[r2SCAN+rVV10] antipolar Pbca-ZrO2 with 6.25% of the host cations replaced by neodymium and 1.56% of the oxygen sites left vacant to compensate, lattice-matched to the polar phase's (001) plane under 0% biaxial strain, own minimum-energy orientation, cation disorder from a single Zr30Nd2O63 SQS: average AIM (Bader) charge of Nd = 2.20 e, average AIM (Bader) charge of Zr = 2.69 e, average AIM (Bader) charge of O = -1.35 e